Simulation summary

polar orthorhombic (Pca2_1) Hf0.5Zr0.5O2, Gd on 3.12% of cation sites, Sc on 3.12% of cation sites, compensating O vacancies on 1.56% of O sites (zero external stress, single Hf15Zr15GdScO63 SQS cell, lowest-lying free (unconstrained) switching path found, 32-f.u. cell) was studied in LDA (remark: not checked against measurements), where its ferroelectric switching barrier equals 31.2 meV per formula unit.

Within LDA, wurtzite Ga0.75Sc0.25N alloyed with Gd at 2.08% of the cation sites (zero external stress, single Ga35Sc12GdN48 SQS cell, lowest-lying free (unconstrained) switching path found, 48-f.u. cell) (remark: not checked against measurements) is found to have a ferroelectric switching barrier of 92.9 meV per formula unit.

Gd-doped polar orthorhombic HfO2 (Pca2₁) with Gd on 6.25% of cation sites and charge-compensating vacancies on 1.56% of O sites (zero external stress, single Hf30Gd2O63 SQS cell, lowest-lying free (unconstrained) switching path found, 32-f.u. cell) was studied in PBEsol (remark: not checked against measurements), where its ferroelectric switching barrier equals 49.3 meV per formula unit.

Within HSE06 on r2SCAN+rVV10 geometries, polar o-Hf0.5Zr0.5O2 co-doped on the cation sublattice with Ga (12.5%) and Ta (12.5%) (zero external stress, one special quasi-random Hf12Zr12Ga4Ta4O64 cell, domain-wall-free switching with interchange of the spacer and polar layers) (remark: not checked against measurements; may be too low, as this method's own top may lie elsewhere; another path to the same state is lower) is found to have a ferroelectric switching barrier of 3.0 meV per formula unit.

Within r2SCAN, Sr-doped polar orthorhombic HfO2 (Pca2₁) with Sr on 3.12% of cation sites and charge-compensating vacancies on 1.56% of O sites (film orientation (111), biaxial strain -1%, one Hf31SrO63 SQS, switching path: uniform, via Pbcm, oxygen through the cation planes) (remark: not checked against measurements) is found to have a ferroelectric switching barrier of 167.9 meV per formula unit, an end-point energy difference of the switching path (final minus initial) at fixed dopant arrangement of -0.5 meV per formula unit and a spontaneous polarisation along c, taken as half the switched charge of 66.0 μC/cm².

Within LDA, polar orthorhombic (Pca2_1) ZrO2, La on 3.12% of cation sites, Gd on 3.12% of cation sites, compensating O vacancies on 1.56% of O sites (zero external stress, one special quasi-random Zr30LaGdO63 cell, domain-wall-free switching with interchange of the spacer and polar layers) (remark: not checked against measurements) is found to have a ferroelectric switching barrier of 34.7 meV per formula unit, an end-point energy difference of the switching path (final minus initial) at fixed dopant arrangement of 20.1 meV per formula unit and a spontaneous polarisation along c, taken as half the switched charge of 49.7 μC/cm².

Zn-doped wurtzite GaN with 6.25% cation substitution and compensating N vacancies on 2.08% of N sites (zero external stress, single Ga45Zn3N47 SQS cell, lowest-lying free (unconstrained) switching path found, 48-f.u. cell) was studied in PBEsol (remark: not checked against measurements), where its ferroelectric switching barrier equals 103.0 meV per formula unit.

Within r2SCAN, wurtzite Al0.67Sc0.33N alloyed with Y at 2.08% of the cation sites (zero external stress, single Al31Sc16YN48 SQS cell, lowest-lying free (unconstrained) switching path found, 48-f.u. cell) (remark: not checked against measurements) is found to have a ferroelectric switching barrier of 61.4 meV per formula unit.

polar orthorhombic (Pca21) Hf0.5Zr0.5O2 with La on 6.25% of the cation sites and compensating vacancies on 1.56% of the O sites ((001) film at 0% biaxial strain, one quasi-random Hf15Zr15La2O63 cell, uniform polarization reversal with oxygen crossing the cation planes, through Pbcm) was studied in r2SCAN (remark: not checked against measurements), where its ferroelectric switching barrier equals 150.2 meV per formula unit, its end-point energy difference of the switching path (final minus initial) at fixed dopant arrangement equals 5.8 meV per formula unit and its spontaneous polarisation along c, taken as half the switched charge equals 67.0 μC/cm².

wurtzite AlN with Sc on 27.1% of the cation sites ((0001) film at 0% biaxial strain, one quasi-random Al35Sc13N48 cell, uniform polarization reversal through the layered hexagonal structure) was studied in r2SCAN (remark: not checked against measurements), where its ferroelectric switching barrier equals 283.3 meV per formula unit and its end-point energy difference of the switching path (final minus initial) at fixed dopant arrangement equals 3.0 meV per formula unit.

Within r2SCAN, polar orthorhombic (Pca21) ZrO2 with uncompensated vacancies on 4.69% of the O sites (stress-free, Zr32O61 cell, uniform polarization reversal with oxygen crossing the cation planes, through Pbcm) (remark: not checked against measurements) is found to have a ferroelectric switching barrier of 115.7 meV per formula unit, an end-point energy difference of the switching path (final minus initial) at fixed dopant arrangement of 2.0 meV per formula unit and a spontaneous polarisation along c, taken as half the switched charge of 65.0 μC/cm².

polar o-Hf0.5Zr0.5O2 co-doped on the cation sublattice with Al (6.25%) and Ta (6.25%) (zero external stress, single Hf14Zr14Al2Ta2O64 SQS cell, lowest-lying free (unconstrained) switching path found, 32-f.u. cell) was studied in PBEsol (remark: not checked against measurements), where its ferroelectric switching barrier equals 28.0 meV per formula unit.